First-principles data

Crystal; Symmetry; Method; Remark; Alloy formation enthalpy from the P4mm parent compounds SnTiO3 and SnZrO3 [meV/atom]
O6Sn2TiZr; I4mm; DFT-LDA; doubtful: it includes the strain energy of another functional's geometry; 4.681